{"compound": "CoMoTe₄", "space_group": "P6₃/mmc", "method": "r2SCAN+rVV10", "formation energy [eV/atom]": -0.2}
{"compound": "LiTaSe₂", "space_group": "R-3m", "system": "temperature: 300, bands: hse06, carriers: holes, doping: 19", "method": "strained cells' stresses (r2SCAN)", "longitudinal modulus, as AMSET was given it [GPa]": 143}